Computed values

DFT (PBEsol) predicts that Ti on Mg's site in MgO (space group Fm-3m) (charge +1, 1 unpaired electron) (remark: sensitive to a small gap between the defect's levels) has an on-site spring constant k_min of titanium in the most compliant direction of 18.7 eV/Å², a middle eigenvalue of the on-site force-constant matrix of Ti of 20.0 eV/Å² and an on-site force constant of Ti along the stiffest direction of 20.0 eV/Å².